Simulation summary

tetragonal HfNb4N (P4/nmm) / DFT (r2SCAN) / G-modulus 39 GPa / tensile modulus 110 GPa
tetragonal MgB2Se4 (I-4) / r2SCAN+rVV10 / G-modulus 31 GPa / tensile modulus 81 GPa
orthorhombic V5WSi2 (Pmn2_1) / DFT (r2SCAN) / G-modulus 103 GPa / tensile modulus 267 GPa
Hf5Ge3N (P63/mcm) / DFT (r2SCAN) / G-modulus 105 GPa / tensile modulus 261 GPa